Simulation summary

formula	symmetry	system	theory	isotropic ¹⁷O hyperfine coupling a [MHz]	axial ¹⁷O hyperfine coupling b (A∥ = a + 2b) [MHz]	quadrupole coupling eQVzz/h of ¹⁷O [MHz]	net spin on the atom (in its Voronoi cell) [electrons]
rutile TiO2	P42/mnm	Mn-on-Ti substitution, charge -2, spin 5/2, about D2h symmetry, nucleus: O with 2 Ti at 1.85 to 1.88 Å and 1 Mn at 2.11 Å, 2.11 Å from the atom with the most spin, mean of 4 alike	DD-PBE0 on HSE06 geometries	-6.80	-0.74	1.23	0.038
α-quartz GeO2	P3121	N on O's site next to interstitial H, charge +1, spin 1/2, about C1 symmetry, nucleus: O with 2 Ge at 1.73 to 1.75 Å, 2.73 Å from the atom with the most spin	DD-PBE0 on HSE06 geometries	-8.30	-4.50	-7.51	0.022